compound; theory; remark; result
CsPbF3(100)/CaHBr(001); r²SCAN+rVV10; -; "work of separation 0.17 J/m²; shortest distance across 3.42 Å; interface dipole -0.12 eV"
Pt(100)/SiC(100) (F-43m); r²SCAN+rVV10; -; "shortest distance across 1.98 Å; interface dipole -0.73 eV"
ZrRu2 on 3C-SiC(110); r²SCAN with HSE06 band edges; this method failed its lab check; "electron barrier 0.19 eV; hole barrier 2.03 eV"
Zn0.25Mg0.75S0.1875Se0.8125–InP heterointerface on a (110) InP substrate; HSE06 with spin–orbit coupling; this method failed a lab check: barrier for electrons; electron barrier from the first layer into the second -0.552 eV